Task: estimate the r2SCAN result for the (001) face of W2BeB (space group Amm2).
Answer: specific surface energy 3.1 J m-2

Q: What does HSE06 give for PtGeS (space group Pca21)?
A: The volume per atom is 17 A^3/atom.

Q: What does r2SCAN give for ordered In0.5Al0.5Bi (space group I-42d)?
A: The B0 is 40 GPa.

Task: estimate the r2SCAN result for the (110) face of TbMn4Si2 (space group P42/mnm).
Answer: specific surface energy 1.7 J m-2